First-principles data

r2SCAN+rVV10 run on bare α-Al2O3(0001), surface Al atom (bonded to 3 O, and to Cl of the adsorbate; 0.6 Å above the adsorbate-free surface's top heavy atom; one of 3 alike) beside reacted PCl3 (split into P (on O) and 3 × Cl (on Al)), coverage 0.73 per nm² (remark: other products may be lower) finished: length of the shortest aluminum–oxygen bond = 1.71 Å, maximum bond distance r_max(Al–O) = 1.94 Å, Al(surface)-Cl(adsorbate) bond distance = 2.10 Å